Within rev-vdW-DF2, the transition state for diffusion of S into the Si-terminated C54-TiSi2(111) surface (axes a < b < c, 1.5 S atoms/nm², between its most stable site on the surface and that up to 2.15 Å deep) (remark: the clean surface is partly reconstructed; the saddle leads to a state with a displaced host atom) is found to have a vibrational frequency of S in the fixed host (lower of two modes across the path) of 353 cm⁻¹ and a vibrational frequency of S in the fixed host (higher of two modes across the path) of 369 cm⁻¹.